PBEsol predicts that KRbHg7 (space group P3m1) has a mass density of 9.966 g/cm^3, an average nearest-neighbor distance of 3.124 Å, a unit-cell parameter c of 6.435 Å, an average distance from Rb to its 18 nearest neighbors of 3.824 Å and an average distance from K to its 18 nearest neighbors of 3.818 Å.

LDA predicts that O substituting for N (site 3 of 3) in Ti4NbN5 (space group Immm) (10% O) has an electronic density of states near the Fermi level (within about 0.4 eV) of 0.408 states/eV per atom.

RPBE predicts that the CrMoSi2 (001) surface (space group #4) (t_film = 4.7 Å) (remark: doubtful: it includes the strain energy of another functional's geometry) has a surface energy per unit area of 2.12 J/m².

r²SCAN gives the WGeSi (110) surface (space group #107) (t_film = 9.2 Å) a calculated bandgap energy of 0.00 eV.